First-principles data

Task: estimate the r2SCAN result for TiVCN in P4/nmm.
Answer: E_f -1.23 eV/atom

Q: What does r2SCAN give for La2NS in P63/mmc?
A: The atomic volume is 22.1 Å³ per atom.

Task: estimate the HISS result for Ca2Cd15Al2Si6O32 in P-1.
Answer: calculated electronic band gap at the HISS level 4.01 eV

Q: What does HSE06 give for Cu₂Zn₂Ge₃I₁₂ in C2/m?
A: The calculated lowest direct bandgap is 2.84 eV and the calculated E_gap with SO coupling is 2.61 eV.